Simulation summary

r2SCAN predicts that a CuLa4LiO8(110) slab in Cmmm (terminated by half a layer of Li, with La beneath, from the bulk band edges) has an ionization potential of 3.45 eV.
r2SCAN gives a CuNd2KS4(001) slab in Cmcm (S-terminated, with Nd beneath, from the bulk band edges) (remark: 4f levels left out) an ionization potential of 5.12 eV.
HSE06 gives an orthorhombic ReCsO4(001) slab (O-terminated, with O and Re beneath, from the bulk band edges) an ionization potential of 8.86 eV.
r2SCAN predicts that an IrP3O9(001) slab in P-1 (terminated by half a layer of Ir, with O beneath, from the bulk band edges) has an ionization potential of 6.54 eV.